Compound; System; Theory; Remark; Activation energy (Ea) relative to the adsorbed reactant state [eV]; Ea of the reverse step, with the products adsorbed apart as the reference [eV]
HCOOH* dissociating to CHOH* + O* on Ir(111) at 2.5 Me-amd/nm²; 1.61 nm² cell, Me-amd: N,N'-dimethylacetamidinate; rev-vdW-DF2; this method missed its lab check on clean surfaces' barriers; 0.97; 0.56